Calculated properties

Formula  Space group  Case  Theory  Remark  Result
Pd2CuSn  P4/mmm  -  r²SCAN  -  density of states within about 0.4 eV of the Fermi level 0.393 states/eV per atom
NbFeB4  P6/mmm  neutral O at an interstitial site (O_{i}), 24-site supercell  r²SCAN  -  density of states within about 0.4 eV of the Fermi level 0.332 states/eV per atom
PdAu2Cu4Sn5  P3m1  -  SOGGA  -  density of states within about 0.4 eV of the Fermi level 0.415 states/eV per atom
La6Sc3CoPt5  Cmmm  pair in the close arrangement  GGA-PBEsol  -  density of states within about 0.4 eV of the Fermi level 0.988 states/eV per atom; interaction energy of the pair (negative for attraction) 0.038 eV
Mg2Rh2Si  P4/mbm  neutral C at an interstitial site (C_{i}), 40-site supercell  HSE  -  density of states within about 0.4 eV of the Fermi level 0.230 states/eV per atom
Ga7AlN5As3  P3m1  -  GGA-PBEsol  -  density of states within about 0.4 eV of the Fermi level 0.096 states/eV per atom
KCuF3  Pm-3m  -  MVS  -  density of states within about 0.4 eV of the Fermi level 0.350 states/eV per atom
TiW2  Fd-3m  neutral Ti antisite on the W site (TiW), 24-site supercell  r²SCAN  -  density of states within about 0.4 eV of the Fermi level 0.555 states/eV per atom
Au8CuGe2  C2/m  -  GGA-PBEsol  -  density of states within about 0.4 eV of the Fermi level 0.301 states/eV per atom
zeta′-Au5Sn  -  Ta on the Au site (TaAu) (next to 10 Au and 2 Sn), 1 in every 20 substituted  r²SCAN+rVV10  -  density of states within about 0.4 eV of the Fermi level 0.334 states/eV per atom
ordered In0.5Al0.5As  Amm2  -  WC  -  density of states within about 0.4 eV of the Fermi level 0.342 states/eV per atom
Hf3IrAl3Si2  P31m  Sb on the Si site (SbSi), 1 in every 6 substituted  DFT-LDA  -  density of states within about 0.4 eV of the Fermi level 0.621 states/eV per atom
Mg6In2Ga  P-62m  Zn on the In site (ZnIn), 1 in every 6 substituted  HSE  doubtful  density of states within about 0.4 eV of the Fermi level 0.270 states/eV per atom
La2Ir4RhGe3  P-4m2  -  r²SCAN+SOC  -  density of states within about 0.4 eV of the Fermi level 0.553 states/eV per atom
NbGeC2  P3m1  -  GGA-PBEsol  -  density of states within about 0.4 eV of the Fermi level 0.330 states/eV per atom
AuCu6Sn5  P-6m2  neutral Au antisite on the Sn site (AuSn) (site 3 of 3), 36-site supercell  r²SCAN  -  density of states within about 0.4 eV of the Fermi level 0.354 states/eV per atom
Ta7W  P-4m2  -  HSE  -  density of states within about 0.4 eV of the Fermi level 0.676 states/eV per atom
Ca2PtPdSn4  Amm2  Au on the Pd site (AuPd), 1 in every 4 substituted  HSE12s  -  density of states within about 0.4 eV of the Fermi level 0.281 states/eV per atom
YRu2Zn2C  P4/mmm  neutral missing Y atom (VY), 24-site supercell  GGA-PBEsol  -  density of states within about 0.4 eV of the Fermi level 0.510 states/eV per atom
HfZr3CN3  P4mm  -  HSE  -  density of states within about 0.4 eV of the Fermi level 0.248 states/eV per atom
Ba5Ge2Bi  I4/mcm  neutral Ba interstitial (Ba_{i}), 32-site supercell  optPBE-vdW  -  density of states within about 0.4 eV of the Fermi level 0.720 states/eV per atom
SrAu2In  R-3m  Pb on the In site (PbIn), 1 in every 8 substituted  r²SCAN+rVV10  -  density of states within about 0.4 eV of the Fermi level 0.437 states/eV per atom
Sn2Pt3S3Se7  P3m1  -  r²SCAN+rVV10  -  density of states within about 0.4 eV of the Fermi level 0.150 states/eV per atom
BaSrAg2AsSb  Imm2  -  BEEF-vdW  -  density of states within about 0.4 eV of the Fermi level 0.092 states/eV per atom